{"compound": "monoclinic HfO2", "system": "vanadium on the Hf site, -1 charge state, S = 1, near-C1 symmetry", "method": "r²SCAN on HSE06 geometries", "net spin on all the Hf atoms [electrons]": 0.03, "net spin on all the O atoms [electrons]": 0.10, "net spin on all the V atoms [electrons]": 1.87}